Simulation summary

Crystal; Space group; Case; Method; Lowest zone-center optical phonon frequency (negative if imaginary) [1/cm]
InTlLi₂I₄; P2/m, no. 10; -; MACE-MPA-0 (machine-learned potential); 17.42
Al₃In₂P₂Sb₃; R3m, no. 160; at a pressure of 0.5 GPa; PET-OMat-S (machine-learned potential); 31.01
Be2PbS3; P-3m1; -; DFT-PBEsol; -202.3
LaInF6; Fm-3m; +1% biaxial strain in the (001) plane; DFT-HSE06; 45.81
SnLi₂MgTe₄; I4̄, no. 82; at a pressure of 1 GPa; DFT-HSE06; 43.41
InAl4SbAs4; Imm2; -; DFT-r2SCAN; 54.60
In₄GeS₃; I4/mmm, no. 139; -; DFT-r2SCAN; 52.69
GaIn₃ScN₅; R3m, no. 160; (0001) in-plane biaxial strain of -2.25%; DFT-HSE06; 50.20